First-principles data

crystal; symmetry; case; theory; remark; result
trigonal Ga2 In2 Se1 Te3; P3m1, No. 156; Cd_In (site 1 of 2), 1 of 8 replaced; rev-vdW-DF2; doubtful: the moment doesn't fit the electron count, so bands are partly filled on this k-mesh; "net magnetic moment of the simulation cell (spin only) 0.679 μ_B; maximum site-projected spin moment 0.034 μ_B"
monoclinic ordered Ta2.5Nb0.5Te4; Pm, No. 6; -; GGA-PBEsol; -; "DOS within ~0.4 eV of E_F 0.394 states/eV per atom; ΔE_mix vs. P63/m Nb3Te4 and P63/m Ta3Te4 -1.027 meV per atom"
monoclinic potassium gold cobalt oxide (K2AuCoO4); Pm, No. 6; Ni_Co, 1 of 4 replaced; HSE; -; "computed largest energy gap near the Fermi level 2.627 eV; computed gap between the highest occupied and lowest unoccupied levels 2.627 eV; net magnetic moment of the simulation cell (spin only) 7 μ_B; maximum site-projected spin moment 1.744 μ_B"
delafossite CuAlO2; R-3m; (11-20) surface, 7.1 Å film; GGA-PBEsol; -; electron affinity χ 3.10 eV
cubic TiPd2In intermetallic; Fm-3m, No. 225; -; PET-OMat-S (machine-learned potential); -; "isotropic shear modulus μ (Hill approximation) 19.51 GPa; E_Hill 55.89 GPa; C11 139.6 GPa; C12 136.9 GPa; C44 58.86 GPa; Hill-averaged Poisson ratio 0.432"
rhombohedral Al3 As2 Ga2 Sb3; R3m, No. 160; -; PET-OMAD-S+D3(BJ) (machine-learned potential); -; mean atomic volume 25.6 Å³ per atom
monoclinic Ag1 Bi2 F1 O3; P21/m, No. 11; Ca_Ag, 1 of 4 replaced; r²SCAN; -; substitution energy -3.76 eV
tetragonal ordered Rb0.5Li0.5Cl; P4/nmm, No. 129; neutral Cl_i, periodic cell with 32 atoms; GW (G0W0@r2SCAN); -; computed gap between the highest occupied and lowest unoccupied levels 3.501 eV
orthorhombic V11Pt intermetallic; Immm, No. 71; -; MEAM (force field); -; frequency of the lowest Γ-point optical mode (negative values denote imaginary frequencies) 101.5 cm⁻¹
monoclinic Hf1 O8 Si2 Ti1; Pm, No. 6; Er_Hf, 1 of 4 replaced; GGA-PBEsol; doubtful; substitution energy 2.82 eV
tetragonal Ca5Ag4Zn intermetallic; P4/mmm, No. 123; (101) surface plane, film 14.3 angstroms in thickness; HSEsol; -; computed bandgap 0.00 eV
SrSnTeO6; P312; (11-20) surface, 8.0 Å film; HISS+SOC; -; electron affinity χ 4.29 eV